| compound | symmetry | system | measured | theory | remark | result |
|---|---|---|---|---|---|---|
| RuW | P6̄m2 | neutral antisite W on the Ru sublattice (W_Ru), 36-atom supercell | - | DFT-PBEsol | - | average displacement of first-nearest-neighbor atoms away from the defect site 0.025 Å; maximum host-atom displacement 0.040 Å |
| GeSb2Se2Te2 | R3m | - | - | DFT (LDA) | - | calculated direct band gap 0.528 eV |
| WMo | Cmmm | (100) surface, 6.3 Å film | - | DFT-PBEsol | - | DOS within ~0.2 eV of EF 1.315 states/eV per atom |
| NbZrHfN₃ | Imm2 | (010) slab, 4.5 Å thick layer | - | DFT-PBE | doubtful | DOS within ~0.2 eV of EF 0.459 states/eV per atom |
| ilmenite-type LiNbO3 | R-3 | - | LiNbO3 (R3c): band gap 4.0 eV (approximate value) | rev-vdW-DF2 | - | calculated VBM–CBM gap 3.92 eV |
| Al₆As₅P | Cm | - | - | PET-OMat-S (machine-learned potential) | - | incompressibility 70 GPa |
| In₄Na₃KTe₈ | P422 | - | - | PBEsol+D3(BJ) | - | effective mass of electrons 0.24 m0 |
| ScInN2 | I41/amd | (001) surface, 9.1 Å film | - | DFT (LDA) | - | IP 4.19 eV |
| MoW₅N₆ | Pmm2 | neutral N vacancy defect (Vac_N) (site 3 of 4), 24-atom supercell | - | DFT-PBE | - | DOS within ~0.4 eV of EF 0.461 states/eV per atom |
| CuSiO₃ (copper metasilicate) | Cm | - | - | DFT-PBEsol | - | theoretical density 4.776 g/cc; mean nearest-neighbor separation 1.728 Å; lattice parameter a 11.87 Å; b 2.754 Å; lattice parameter c 6.212 Å; β (conventional cell) 106.9 degrees |
| MoWS₃Se | P3m1 | Bi on the Se site (Bi_Se), substituted fraction x = 1/4 | - | DFT-PBE | doubtful: it includes the strain energy of another functional's geometry | substitutional energy 2.13 eV |
| Si (silicon) | - | (110) slab, d_slab = 7.7 Å, hydrogen termination | - | DFT (LDA) | - | IP 4.88 eV |
| M'-yttrium tantalate | - | - | - | DFT-PBEsol | - | mean Ta–neighbor distance (4 nearest neighbors) 1.930 Å |
| MgCaF₄ | P4/mmm | - | - | MACE-MPA-0 (machine-learned potential) | doubtful: the cell and its end members may not have kept one structure | alloy formation enthalpy from the Fm3̄m parent compounds CaF₂ and MgF₂ 49.70 meV/atom |
| Li2ZrMoO6 | R-3 | - | - | DFT (LDA) | - | lattice parameter a 5.057 Å; lattice parameter c 14.18 Å; theoretical density 4.714 g/cc; mean nearest-neighbor separation 1.929 Å; shortest nearest-neighbor distance 1.904 Å |
| Ni4AgCuSn2 | R-3m | neutral Ni-on-Cu antisite, 32-atom cell | - | DFT-PBE | - | DOS within ~0.4 eV of EF 0.572 states/eV per atom |